Calculated properties

a 5-atom Ti cluster on bare TiC(100)
functional: r2SCAN+rVV10
remark: this method missed its lab check; reactions weren't searched for, so a lower one may exist
energy of the configuration with broken surface bonds relative to the lowest-energy intact one: -0.31 eV

Ta_4 on the α-cristobalite SiO₂(101) surface, surface F concentration 4.9 nm⁻²
functional: r2SCAN+rVV10
remark: this method missed its lab check; reactions weren't searched for, so a lower one may exist
energy of the configuration with broken surface bonds relative to the lowest-energy intact one: -2.10 eV

Mo_2 adsorbed on NH-for-N substituted TiN(111) (the next N layer fully replaced by NH)
functional: r2SCAN+rVV10
remark: an idealized termination; this method missed its lab check; reactions weren't searched for, so a lower one may exist
energy of the configuration with broken surface bonds relative to the lowest-energy intact one: -1.96 eV

a 5-atom Cu cluster on Ge(100)-(2×1), with one H on each dimer atom
functional: r2SCAN+rVV10
remark: this method missed its lab check; reactions weren't searched for, so a lower one may exist
energy of the configuration with broken surface bonds relative to the lowest-energy intact one: -1.57 eV

a 2-atom Ti cluster on bare GaN(10-10)
functional: r2SCAN+rVV10
remark: this method missed its lab check; reactions weren't searched for, so a lower one may exist
energy of the configuration with broken surface bonds relative to the lowest-energy intact one: -0.84 eV

W5 cluster on Rh(111)
functional: PBEsol
remark: the same calculation in r2SCAN+rVV10 missed its lab check; reactions weren't searched for, so a lower one may exist
energy of the configuration with broken surface bonds relative to the lowest-energy intact one: -1.09 eV

Co_n cluster (n = 3) adsorbed on a 1T-phase PtSe₂ monolayer
functional: r2SCAN+rVV10
remark: this method missed its lab check; reactions weren't searched for, so a lower one may exist
energy of the configuration with broken surface bonds relative to the lowest-energy intact one: -3.78 eV

Cu_6/InP(110) (clean surface)
functional: r2SCAN+rVV10
remark: this method missed its lab check; reactions weren't searched for, so a lower one may exist
energy of the configuration with broken surface bonds relative to the lowest-energy intact one: -1.02 eV

a 3-atom Mo cluster on θ-TaN(0001), with a full layer of NH in the places of the next N
functional: PBEsol
remark: an idealized termination; the same calculation in r2SCAN+rVV10 missed its lab check; reactions weren't searched for, so a lower one may exist
energy of the configuration with broken surface bonds relative to the lowest-energy intact one: -1.34 eV

Pt_2/(2×2)-O/Ru(0001) (θ_O = 0.25 ML, O at hcp sites)
functional: r2SCAN+rVV10
remark: the slab's magnetism may be an artefact; this method missed its lab check; reactions weren't searched for, so a lower one may exist
energy of the configuration with broken surface bonds relative to the lowest-energy intact one: -0.26 eV

supported Rh_3 cluster on a single layer of MoS₂
functional: r2SCAN+rVV10
remark: this method missed its lab check; reactions weren't searched for, so a lower one may exist
energy of the configuration with broken surface bonds relative to the lowest-energy intact one: -0.70 eV

Co_2 on bare Si(100)-p(2×2) with tilted (buckled) dimers
functional: r2SCAN+rVV10
remark: this method missed its lab check; reactions weren't searched for, so a lower one may exist
energy of the configuration with broken surface bonds relative to the lowest-energy intact one: 0.02 eV

cluster of 2 Ru atoms on pristine, unpassivated wurtzite ZnO(101̄0)
functional: r2SCAN+rVV10
remark: this method missed its lab check; reactions weren't searched for, so a lower one may exist
energy of the configuration with broken surface bonds relative to the lowest-energy intact one: -0.63 eV

Al6 cluster on Pt(111)
functional: r2SCAN+rVV10
remark: this method missed its lab check; reactions weren't searched for, so a lower one may exist
energy of the configuration with broken surface bonds relative to the lowest-energy intact one: -1.55 eV

2-atom Cu cluster on bare bixbyite In2O3(111)
functional: r2SCAN+rVV10
remark: this method missed its lab check; reactions weren't searched for, so a lower one may exist
energy of the configuration with broken surface bonds relative to the lowest-energy intact one: -0.24 eV

W cluster of 6 atoms on the hydroxylated α-Al₂O₃(0001) surface, with 15.3 bridging OH per nm²
functional: r2SCAN+rVV10
remark: this method missed its lab check; reactions weren't searched for, so a lower one may exist
energy of the configuration with broken surface bonds relative to the lowest-energy intact one: -1.85 eV

W6 cluster on Al(111)
functional: r2SCAN+rVV10
remark: this method missed its lab check; reactions weren't searched for, so a lower one may exist
energy of the configuration with broken surface bonds relative to the lowest-energy intact one: -5.25 eV

supported Ni_4 cluster on a single layer of WSe₂
functional: r2SCAN+rVV10
remark: this method missed its lab check; reactions weren't searched for, so a lower one may exist
energy of the configuration with broken surface bonds relative to the lowest-energy intact one: -2.06 eV

Ir_5/NiAl(110) (clean surface)
functional: r2SCAN+rVV10
remark: this method missed its lab check; reactions weren't searched for, so a lower one may exist
energy of the configuration with broken surface bonds relative to the lowest-energy intact one: -1.14 eV

a 4-atom Pt cluster on bare tetragonal W2N(001), of the β-Mo2N type
functional: PBEsol
remark: the surface is metastable, as it has a lower form; the same calculation in r2SCAN+rVV10 missed its lab check; reactions weren't searched for, so a lower one may exist
energy of the configuration with broken surface bonds relative to the lowest-energy intact one: -0.84 eV

supported Rh_6 cluster on a single layer of MoTe₂
functional: r2SCAN+rVV10
remark: this method missed its lab check; reactions weren't searched for, so a lower one may exist
energy of the configuration with broken surface bonds relative to the lowest-energy intact one: -0.86 eV

Mo_2 adsorbed on pristine β-Mo₂N(001)
functional: PBEsol
remark: the same calculation in r2SCAN+rVV10 missed its lab check; reactions weren't searched for, so a lower one may exist
energy of the configuration with broken surface bonds relative to the lowest-energy intact one: -0.77 eV